Computed values

Compound; Space group; System; Method; Result
Zr4GaSi; I422; -; MACE-MPA-0 (machine-learned potential); "VRH shear modulus G 59.02 GPa; Young's modulus (Voigt–Reuss–Hill average) 149.7 GPa; elastic stiffness coefficient c11 167.2 GPa; elastic stiffness coefficient c12 92.32 GPa; elastic stiffness coefficient c13 74.00 GPa; elastic stiffness coefficient c33 156.3 GPa"
BaNiF6; R-3m; -; r²SCAN0; computed direct band gap 4.947 eV
ordered In0.5Al0.5N; P3m1; -0.5% biaxial strain parallel to (11-20); PBEsol on HSE06 bands+SOC; "directionally averaged electron mobility at 300 K 958.0 cm² V⁻¹ s⁻¹; mean mobility of electrons parallel to the strained plane at T = 300 K 955.2 cm² V⁻¹ s⁻¹; cross-plane electron mobility (normal to the strained plane, 300 K) 963.6 cm² V⁻¹ s⁻¹; hole mobility μh at 300 K (averaged over directions) 43.60 cm² V⁻¹ s⁻¹; mean mobility of holes parallel to the strained plane at 300 K 45.33 cm² V⁻¹ s⁻¹; hole mobility μh normal to the plane of strain at 300 K 40.15 cm² V⁻¹ s⁻¹"
Pd5Ga; P-62m; -; PET-MAD-S 1.6 (machine-learned potential); bulk modulus K 159 GPa